DFT results

Calculations on the iron interstitial paired with a substitutional boron atom in diamond cubic silicon (charge +1, spin 2, about Cs symmetry, nucleus: Si with 1 B at 2.14 Å, 3 Si at 2.37 to 2.45 Å and 1 Fe at 2.64 Å, 2.64 Å from the atom with the most spin) with HSE06 hybrid DFT (remark: the isotropic part lacks core polarization) yield a ²⁹Si A-tensor principal component of least magnitude of -3.99 MHz, a median-magnitude eigenvalue of A(²⁹Si) of -4.44 MHz and a ²⁹Si HF tensor principal value A_ii (largest in magnitude) of -6.63 MHz.